Task: estimate the r2SCAN result for Li<sub>3</sub>Mg<sub>4</sub>Ti<sub>2</sub>Nb<sub>3</sub>Ag<sub>6</sub>Sn<sub>2</sub> in P4/mmm.
Answer: cell volume per atom 18 Å^3/atom

Task: estimate the r²SCAN+U result for BaPb<sub>3</sub>Fe<sub>2</sub>Nb<sub>2</sub>O<sub>12</sub> in Aem2.
Answer: magnetization M 0.0 μB per atom